crystal; space group; case; method; electron band mass [m₀]
KMgAs; P4/nmm; in the KMgSb lattice; DFT (r2SCAN); 0.16
Sb2SeTe2; -; nanosheet, in-plane εxx = εyy = +2.25%; DFT-LDA; 0.10